Simulation summary

Calculations on MoCl5 adsorbed on a full inhibitor layer of 1,3-diisopropylimidazol-2-ylidene (bound by IiPr → C9H15N2* + ½ H2; 2.0 per nm²) on pristine Mo(110) (simulation cell cross-section 1.54 nm²) with optB88-vdW//r2SCAN+rVV10 (remark: not checked against measurements; the adsorbed precursor is ionized, so this holds only at about one per cell; the reference layer relaxed to a lower form) yield a molecular adsorption energy (negative if bound) of -2.43 eV.
Calculations on the reaction C5H9O2* + H2 → tBuCOOH + H* at a full inhibitor layer of pivalic acid (bound by tBuCOOH → C5H9O2* + ½ H2; 3.8 per nm²) on bare Ru(0001) (1.57 nm² cell) with rev-vdW-DF2//r2SCAN+rVV10 (remark: r2SCAN+rVV10 missed its lab check on layers' densities and losses; a bond of the adsorbed molecule is much longer than in the gas) yield a reaction barrier from the adsorbed state of 0.66 eV.